Q: What does optB88-vdW//rev-vdW-DF2 give for the decomposition of chemisorbed or physisorbed SiH2Cl to surface-bound SiHCl and H on Co/Si-terminated CoSi(100) (remark: not checked against measurements)?
A: The energy of reaction with all species adsorbed separately is 0.25 eV.

Q: What does rev-vdW-DF2 give for the BCl(a) → B(a) + Cl(a) dissociation step on the Rh(211) facet (remark: not checked against measurements)?
A: The energy of reaction with all species adsorbed separately is -0.57 eV.

Task: estimate the optB88-vdW//rev-vdW-DF2 result for RuCl2(CO)2(a) → RuCl(CO)2(a) + Cl(a) on the Al-terminated (100) face of RuAl (remark: this method puts whole depositions too far uphill).
Answer: energy of reaction with all species adsorbed separately -0.66 eV

Q: What does RPBE//rev-vdW-DF2 give for the reaction AlCpI* → AlI* + (Cp)* on Al/Ni-terminated NiAl(110) (remark: this method puts whole depositions too far uphill)?
A: The energy of reaction with all species adsorbed separately is 0.43 eV.